[harmonic transition-state theory on r2SCAN+rVV10//rev-vdW-DF2] reaction Ru(Me-amd)2(CO)2* → Ru(CH3NC(CH3)NCH2)(Me-amd)(CO)2* + H* on Ru(0001) precovered with 3.8 NH per nm², 1.59 nm² cell, Me-amd: N,N'-dimethylacetamidinate (remark: the same calculation in rev-vdW-DF2 missed its lab check on clean surfaces' barriers; may be too fast, as any rise to the separated fragments isn't counted): log10 of the forward rate constant in s⁻¹ at 200 °C = 8.4, log10 of the forward rate constant in s⁻¹ at 300 °C = 9.2, log10 of the forward rate constant in s⁻¹ at 400 °C = 9.8, log10 of the reactive sticking coefficient at 300 °C, neglecting site blocking by the layer = 0.0
[harmonic transition-state theory on r2SCAN+rVV10//rev-vdW-DF2] reaction AlH3(N(CH3)3)* → AlH2(N(CH3)3)* + H* on Al/Ni-terminated NiAl(110) precovered with 3.0 (EtCp) per nm², A = 1.64 nm² (remark: the same calculation in rev-vdW-DF2 missed its lab check on clean surfaces' barriers; may be too fast, as any rise to the separated fragments isn't counted): log10 of the forward rate constant in s⁻¹ at 200 °C = 11.6, log10 of the forward rate constant in s⁻¹ at 300 °C = 11.9, log10 of the forward rate constant in s⁻¹ at 400 °C = 12.1
[harmonic transition-state theory on RPBE//rev-vdW-DF2] the reaction RhCl(CO)2* → RhCl(CO)* + CO* on Rh(211) precovered with 7.5 CO per nm², 1.07 nm² cell (remark: the saddle has no imaginary mode on a rigid slab; the saddle is mainly another motion than the bond's breaking; may be too fast, as any rise to the separated fragments isn't counted): log10 of the forward rate constant in s⁻¹ at 200 °C = 10.4, log10 of the forward rate constant in s⁻¹ at 300 °C = 10.7, log10 of the forward rate constant in s⁻¹ at 400 °C = 10.9
[harmonic transition-state theory on r2SCAN+rVV10//rev-vdW-DF2] reaction Mo((CH3)3CN)2Cl2* → Mo((CH3)3CN)Cl2* + (CH3)3CN* on Mo(110) precovered with 2.3 (CH3)3CN per nm², A = 1.75 nm² (remark: the same calculation in rev-vdW-DF2 missed its lab check on clean surfaces' barriers; it may split as it lands; the barrier may be too high, as the path starts above the reactants' lowest state; may be too fast, as any rise to the separated fragments isn't counted): log10 of the forward rate constant in s⁻¹ at 200 °C = -4.0, log10 of the forward rate constant in s⁻¹ at 300 °C = -1.1, log10 of the forward rate constant in s⁻¹ at 400 °C = 0.8
[harmonic transition-state theory on r2SCAN+rVV10//rev-vdW-DF2] decomposition of the NH adsorbate to H and N adatoms on iridium (100) (remark: the same calculation in rev-vdW-DF2 missed its lab check on barriers): log10 of the forward rate constant in s⁻¹ at 200 °C = 2.0, log10 of the forward rate constant in s⁻¹ at 300 °C = 4.0, log10 of the forward rate constant in s⁻¹ at 400 °C = 5.4, log10 of the site-normalized backward rate constant in s⁻¹ at unit coverages, 300 °C = 4.7
[harmonic transition-state theory on r2SCAN+rVV10//rev-vdW-DF2] RuO3(OH)* + H* → RuO3* + H2O* on RuAl(110) (Al/Ru termination) (remark: the same calculation in rev-vdW-DF2 missed its lab check on barriers; the saddle is only one stage's, and another may be higher; DFT didn't follow the whole path; the slab's lower magnetic state isn't used): log10 k_fwd (s⁻¹ per site, unit coverages) at 200 °C = -1.2, log10 k_fwd (s⁻¹ per site, unit coverages) at 300 °C = 1.2, log10 k_fwd (s⁻¹ per site, unit coverages) at 400 °C = 2.8, log10 of the site-normalized backward rate constant in s⁻¹ at unit coverages, 300 °C = 8.0
[harmonic transition-state theory on RPBE//rev-vdW-DF2] the reaction SiH3Cl* → SiH3* + Cl* on Si-terminated tetragonal MoSi2(112) precovered with 3.6 (Cp) per nm², 1.65 nm² cell (remark: the barrier may be too high, as the path starts above the reactants' lowest state; the layer rearranges into a higher form than its reference, and a lower one may exist; the search may have missed a lower arrangement of the layer; the reactant is unbound in this method, so this means little): log10 of the forward rate constant in s⁻¹ at 200 °C = -8.0, log10 of the forward rate constant in s⁻¹ at 300 °C = -4.6, log10 of the forward rate constant in s⁻¹ at 400 °C = -2.2
[harmonic transition-state theory on optB88-vdW//rev-vdW-DF2] AlCl3* → AlCl2* + Cl* on a RhAl(110) slab (Al/Rh-terminated) with a preadsorbed Cl coverage of 5.9 nm⁻², A = 1.01 nm² (remark: the same calculation in rev-vdW-DF2 missed its lab check on clean surfaces' barriers; an adsorbed state may be short-lived; the saddle has no imaginary mode on a rigid slab; the layer rearranges into a higher form than its reference, and a lower one may exist; may be too fast, as any rise to the separated fragments isn't counted): log10 of the forward rate constant in s⁻¹ at 200 °C = 7.5, log10 of the forward rate constant in s⁻¹ at 300 °C = 8.4, log10 of the forward rate constant in s⁻¹ at 400 °C = 9.1
[harmonic transition-state theory on RPBE//rev-vdW-DF2] reaction Al(C2H5)(Cp)* → Al(C2H5)* + (Cp)* on Al/Cu-terminated η2-CuAl(001) (axes b < c < a): log10 of the forward rate constant in s⁻¹ at 200 °C = 12.0, log10 of the forward rate constant in s⁻¹ at 300 °C = 12.0, log10 of the forward rate constant in s⁻¹ at 400 °C = 12.1, log10 of the site-normalized backward rate constant in s⁻¹ at unit coverages, 300 °C = 5.5
[harmonic transition-state theory on r2SCAN+rVV10//rev-vdW-DF2] reaction SiI* → I* + Si* on Si/Ti-terminated Ti5Si3(0001) (remark: the same calculation in rev-vdW-DF2 missed its lab check on barriers; run without spin, with rev-vdW-DF2's change with spin added; the program warned about an electronic state; the saddle is mainly another motion than the bond's breaking): log10 of the forward rate constant in s⁻¹ at 200 °C = 5.9, log10 of the forward rate constant in s⁻¹ at 300 °C = 7.0, log10 of the forward rate constant in s⁻¹ at 400 °C = 7.8, log10 of the site-normalized backward rate constant in s⁻¹ at unit coverages, 300 °C = -5.6
[harmonic transition-state theory on r2SCAN+rVV10//rev-vdW-DF2] reaction Al(Me-amd)(CH3)* → Al(Me-amd)* + CH3* on Al/Cu-terminated θ-CuAl2(101), Me-amd: N,N'-dimethylacetamidinate (remark: the same calculation in rev-vdW-DF2 missed its lab check on barriers): log10 of the forward rate constant in s⁻¹ at 200 °C = 6.7, log10 of the forward rate constant in s⁻¹ at 300 °C = 7.9, log10 of the forward rate constant in s⁻¹ at 400 °C = 8.7, log10 of the site-normalized backward rate constant in s⁻¹ at unit coverages, 300 °C = 8.8
[harmonic transition-state theory on optB88-vdW//rev-vdW-DF2] the reaction Co(CH2CHCH2)(CO)3* → Co(CH2CHCH2)(CO)2* + CO* on Si-terminated CoSi2(111) precovered with 6.1 Co per nm², 1.49 nm² cell (remark: the same calculation in rev-vdW-DF2 missed its lab check on clean surfaces' barriers; a bond is so stretched that an adsorbate may be little more than its pieces; the barrier may be far too high, as the path may not begin at the reactant's lowest pose; may be too fast, as any rise to the separated fragments isn't counted): log10 of the forward rate constant in s⁻¹ at 200 °C = 6.0, log10 of the forward rate constant in s⁻¹ at 300 °C = 7.1, log10 of the forward rate constant in s⁻¹ at 400 °C = 7.9
[harmonic transition-state theory on optB88-vdW//rev-vdW-DF2] iodine transfer from cyclo[CH(SiI3)CHCHCHCH]* to the mixed Si–Ti-terminated C54-TiSi2(131) surface (axes a < b < c), giving cyclo[CH(SiI2)CHCHCHCH]* + I* (remark: the same calculation in rev-vdW-DF2 missed its lab check on barriers; close to its periodic image, so may depend on the cell's size; it probably has a faster way to split): log10 of the forward rate constant in s⁻¹ at 200 °C = 12.1, log10 of the forward rate constant in s⁻¹ at 300 °C = 12.1, log10 of the forward rate constant in s⁻¹ at 400 °C = 12.1, log10 of the site-normalized backward rate constant in s⁻¹ at unit coverages, 300 °C = -6.4, log₁₀ of the surface reaction probability per collision from the gas phase at 300 °C = 0.0